First-principles data

With r2SCAN, we obtain for Ge replacing P in GaP (defect charge of -1) a Ge displacement from the ideal lattice site of 0.00 Å.
Calculations on Ge replacing As in AlAs (defect charge of -1) with r2SCAN yield a Ge displacement from the ideal lattice site of 0.00 Å.